| Compound | Symmetry | Case | Method | Near-Fermi-level density of states (DOS, window half-width ≈ 0.2 eV) [states/eV per atom] | Average electron speed at the Fermi level [10⁵ m/s] |
|---|---|---|---|---|---|
| WCu | P4/mmm | -3% biaxial strain in the (001) plane, other dimensions held | r2SCAN meta-GGA | 0.649 | 5.799 |